[HSE06-D3(BJ)//r2SCAN+rVV10] a-HfO₂ with 6.7 F/nm², reaction F* + Hf(MeCp)2Me(OMe) → OMe* + Hf(MeCp)2MeF (Hf(MeCp)2Me(OMe) = methoxo(methyl)bis(methylcyclopentadienyl)hafnium), surface cell area 1.19 nm² (remark: r2SCAN+rVV10 missed its lab check on barriers; one patch of a glass that a learned potential made; the saddle may be that of another motion; the slab has a lower form): barrier height measured from the adsorbed state = 1.01 eV, energy of the transition state with respect to the separated reactants = -1.19 eV
[transition-state theory on r2SCAN+rVV10] bare TiN(100), bis(ethylcyclopentadienyl)ruthenium adsorbed on a full inhibitor layer of methanesulfonic acid (bound by MeSO3H → CH3SO3* + ½ H2; 5.6 per nm²), less one molecule per cell,, 1.78 nm² cell (remark: not checked against measurements; with estimated vibrations): k_B T² d ln k_des/dT for molecular desorption at 250 °C = 0.77 eV, log10(A_des / s⁻¹) for molecular desorption at 250 °C = 18.2, lg(k_des/s⁻¹), molecular desorption, T = 150 °C = 9.1, lg(k_des/s⁻¹), molecular desorption, T = 250 °C = 10.9, lg(k_des/s⁻¹), molecular desorption, T = 350 °C = 12.0